First-principles data

Compound & Space group & Method & Result \\
\hline
rhombohedral MgTl₂S₄ & R3̄m & BEEF-vdW & volume per atom 26.7 Å³ per atom \\
cubic Ca₄Te₃O & Pm3̄m & PBEsol0 & computed electronic band gap 3.04 eV \\